Calculated properties

With r²SCAN+rVV10, we obtain for the reaction CH3* → CH3(g) (desorption of a radical) at a surface As adatom on otherwise clean GaAs(111)B-2×2 (a neighbouring As bears nothing, 1.66 nm² cell) (remark: not checked against measurements) a desorption energy of 0.83 eV.

With HSE06-D3//r²SCAN+rVV10, we obtain for CH4 on clean anatase TiO2(101) (coverage 0.86 per nm², intact) an adsorption energy (negative if bound) of -0.27 eV.

Calculations on an isolated Ti⁰–As⁰ atom pair (lowest electronic state found, relative to the separate atoms) with scalar-relativistic ωB97M-V (remark: not checked against measurements) yield an interaction energy (1.2 Å apart) of 44.45 eV, an interaction energy (1.3 Å apart) of 28.66 eV, an interaction energy (1.4 Å apart) of 18.08 eV, an interaction energy (1.5 Å apart) of 11.16 eV, an interaction energy (1.6 Å apart) of 6.329 eV and an interaction energy (1.8 Å apart) of 0.875 eV.

With LDA on r²SCAN+rVV10 geometries, we obtain for the short-circuited W(110)/Pca2_1-Hf0.5Zr0.5O2(001)/W(110) heterostructure (8 cation planes thick, ordered alloy, bcc W strained to fit the film, abrupt single-domain model, polarization counted from cubic fluorite, with 1/2 H added for each outermost cation at its top interface, polarized toward the top interface) (remark: not checked against measurements; includes any change in the interface's reconstruction) an energy change from the stoichiometric interface (relative to H2 at 0 K, uncorrected) of -0.82 eV per H added.

With r²SCAN+rVV10, we obtain for the 180° domain wall on (21-30) in wurtzite Ga0.565Sc0.435N (an IDB* with a kink every 2½ cells, whose step moves those kinks, one random arrangement of 216 sites) (remark: not checked against measurements) a wall energy of 223 mJ/m².

With scalar-relativistic r²SCAN, we obtain for an isolated pair of neutral F and Cl atoms (lowest electronic state found, classical scattering by the repulsive part of the potential, Cl striking F at rest, by laboratory energy) (remark: not checked against measurements) a nuclear stopping cross section (at 287 eV) of 269 eV Å², a nuclear stopping cross section (at 860 eV) of 486 eV Å², a nuclear stopping cross section (at 2866 eV) of 718 eV Å² and a nuclear stopping cross section (at 8598 eV) of 856 eV Å².

Calculations on the ionizing collision of an electron with a free CF3CF2CH3 molecule producing CF3CF2CH2 + H⁺ + 2e (parent molecule: 1,1,1,2,2-pentafluoropropane) with B2GP-PLYP-D3(BJ)//ωB97X-D3(BJ) (remark: this method's mean absolute error is over its lab check's limit) yield a thermochemical threshold energy at 0 K of 17.96 eV.

Calculations on the aqueous cleavage of the Ga-O bond of Ga(OH)2(H2O)-OZn(OH)(H2O)2 (a cluster model of an oxide of In, Ga, Zn or Sn, such as IGZO or ITO) by HF (3 further explicit waters, etchant at 1 mol/L, a path on which the metal first binds the new group) with PBE0-D3(BJ)/SMD//B3LYP-D4 (remark: this method missed its lab check; the change with temperature is unreliable; the metal has fewer neighbors than in many solids, so may react far more easily than its film; the metal may hold too few waters; ωB97M-V's barriers on metals are below measured ones; forms with a further bridge, which can be much lower, were left out) yield a log10 of the Eyring rate per bond in s⁻¹ (80 °C, 1 mol/L of etchant) of 8.1.

Calculations on a nearest-neighbor C_O–Si_Hf pair in ferroelectric orthorhombic hafnium oxide (in its lowest form at each charge) with DD-r²SCAN (remark: its two charges lie on unlike sites or axes; not checked against measurements) yield a transition level above valence band (+2/+1) of 3.43 eV, a pressure coefficient of the transition level's height above the valence band (+2/+1) of -3 meV/GPa and a pressure coefficient of the transition level's depth below the conduction band (+2/+1) of 15 meV/GPa.

Calculations on the gas-phase dissociative ionization e⁻ + Htfac → tfac + H⁺ + 2 e⁻ (parent molecule: trifluoroacetylacetone (enol), tfac: the neutral radical of the trifluoroacetylacetonato ligand) with ωB97M-V//ωB97X-D3(BJ) yield a thermochemical threshold energy at 0 K of 17.51 eV.

With r²SCAN+rVV10, we obtain for the band of the bend of OH bonded to two Al (the highest in wavenumber of 3 such; 3 modes per cell) at the reacting site before the step O-H* + SiMe3(NMe2) → O-SiMe3* + HNMe2 on (0001)-oriented α-Al2O3 with a hydroxylated surface (15.3 bridging OH sites/nm²) (1.4 nm² cell) (remark: not checked against measurements) an infrared intensity (per cell, field normal to the surface) of 30 km/mol.

With ωB97M-V/SMD//B3LYP-D4, we obtain for the reaction NH2OH + SiH2(SiH3)2 → SiH(ONH2)(SiH3)2 + H2 in aqueous solution (undissociated molecules at 1 mol/L in pure water, no explicit solvent) (remark: checked against only a few measurements) a Gibbs energy of reaction at 25 °C of -34.4 kJ/mol and an electronic energy of reaction of -33.2 kJ/mol.

Calculations on the reaction N-H* + MoCp2H2 → N-MoH2(C5H5)* + CpH (MoCp2H2 = bis(cyclopentadienyl)dihydridomolybdenum) at a full inhibitor layer of acetylacetone (enol) (bound by Hacac + NH2* → C5H7O2* + NH3; 3.4 per nm²), less one molecule per cell, on amorphous Si3N4 with surface densities of 4.3 NH2 and 4.3 NH per nm² (1.16 nm² cell) with r²SCAN+rVV10 (remark: not checked against measurements; a spectator ligand has slipped on or left its metal; its edge-sharing tetrahedra may be unusually reactive; one patch of a glass that a learned potential made; the slab has a lower form) yield a transition-state energy (relative to the separated reactants) of 2.63 eV, an activation barrier (from the adsorbed state) of 3.38 eV and a shift of the transition-state energy by the inhibitor (inhibited less uninhibited surface, each at its best site) of 1.23 eV.

Calculations on the band of the skeletal bend at C bonded to four Si (mixed with the motion of the slab's own bonds; one mode per cell) at the reacting site after the step Si2H6(g) → Si2H5* + H* (at the two atoms of one dimer (bare Si and bare C)) on clean Si(001)-2×1 (2.4 nm² cell) with rev-vdW-DF2 (remark: the product may have lower forms) yield a harmonic wavenumber of 575 cm-1.

Calculations on the gas-phase dissociative electron attachment e⁻ + ZnMe(OEt) → Zn(OEt) + CH3⁻ with CCSD(T)//ωB97X-D3(BJ) (remark: not checked against measurements) yield a thermochemical threshold energy at 0 K of 3.24 eV.

Calculations on gaseous BClI2⁻ (doublet, anion of: chlorodiiodoborane) with ωB97X-D3(BJ) yield a B-Cl distance of 1.819 Å, a B-I distance (center to ligand) of 2.219 Å, a Cl-B-I angle of 113 degrees and a I-B-I angle of 112 degrees.

Calculations on a Ga atom (bonded to 5 O at 1.88 to 2.18 Å) in a-InGaZnO4 obtained at a quenching rate of 3 K ps⁻¹ (defect-free, quenched sample 1) with HSE06 on r²SCAN geometries (remark: such values missed their lab check; a learned potential made the glass; the sign means little, as η is near 1) yield a quadrupole coupling C_Q of ⁷¹Ga of -17.1 MHz.

Calculations on a Ga atom (bonded to 5 O at 1.85 to 2.25 Å) in amorphous Ga2O3 (a-Ga2O3) (defect-free, quenched sample 4) with r²SCAN with semicore states (remark: such values missed their lab check; a learned potential made the glass) yield a quadrupole coupling C_Q of ⁷¹Ga of -18.9 MHz.

With scalar-relativistic ωB97M-V, we obtain for an isolated Cl⁰–Y⁰ atom pair (lowest electronic state found, head-on collision, by centre-of-mass energy) (remark: not checked against measurements) a distance of closest approach (at 1 eV) of 1.766 Å, a distance of closest approach (at 3 eV) of 1.707 Å, a distance of closest approach (at 10 eV) of 1.564 Å, a distance of closest approach (at 30 eV) of 1.351 Å, a distance of closest approach (at 100 eV) of 1.057 Å and a distance of closest approach (at 300 eV) of 0.795 Å.

With PBE0-D3(BJ)//ωB97X-D3(BJ), we obtain for gaseous B(vinyl) (name: vinylboron) (remark: not checked against measurements) a vertical ionization energy of 8.39 eV, an adiabatic ionization energy of 8.27 eV, a vertical electron affinity of 0.45 eV, an adiabatic electron affinity of 0.82 eV and an anion vertical detachment energy of 0.98 eV.

Calculations on the 12 O atoms (those within 4 Å of the defect) at an O vacancy (charge 0; the missing O was bonded to 1 In and 2 Ga; nearest metals Ga at 1.4 Å, Ga at 1.6 Å, In at 2.6 Å, In at 3.8 Å and In at 3.9 Å) in In-Ga-O in the amorphous phase (In:Ga at. ratio 1:1) with r²SCAN (remark: not checked against measurements; a learned potential made the glass) yield a mean initial-state O 1s binding-energy shift (relative to the same atoms without the defect) of -0.06 eV.

With r²SCAN, we obtain for an O atom (bonded to 3 In and 1 Zn; 3.89 Å from the defect) at an O vacancy holding one H (charge +1; as H on metal; the missing O was bonded to 2 In and 2 Zn; nearest metals Zn at 1.8 Å, In at 2.2 Å, In at 2.4 Å, Zn at 2.6 Å and Zn at 3.0 Å) in In-Zn-O in the amorphous phase (In:Zn at. ratio 1:3) (remark: not checked against measurements; a learned potential made the glass; without the cell's charged background, about 0.2 eV higher per unit of positive charge; with the core hole its sign may differ) an initial-state O 1s binding-energy shift (relative to its element's mean in the defect-free film) of -0.33 eV and an initial-state O 1s binding-energy shift (relative to the same atom without the defect) of 0.04 eV.

With TASK on r²SCAN geometries, we obtain for Si (Fd-3m) with In on 1.56% of the Si sites (7.7×10²⁰ cm⁻³) (periodic array of neutral dopants, at the undoped r2SCAN lattice, no spin-orbit coupling) (remark: the same calculation in HSE06 missed its lab check) a computed change in the band gap (undoped host with as many holes in jellium) of 0.017 eV, an optical effective mass (undoped host with as many holes in jellium) of 0.333 m_e and a unscreened plasma energy (undoped host with as many holes in jellium) of 1.79 eV.

With r²SCAN + dilute-defect thermodynamics, we obtain for W vacancy in WSi2 (I4/mmm) (remark: not checked against measurements) an effective formation energy at low temperature (stoichiometric crystal) of 2.06 eV.